{"compound": "trigonal Ga5AlN5As", "space_group": "P3m1", "system": "neutral arsenic vacancy defect, relative to the pure elements, supercell of 48 atoms", "method": "r2SCAN meta-GGA", "remark": "doubtful: it includes the strain energy of another functional's geometry", "E_f [eV]": -0.93}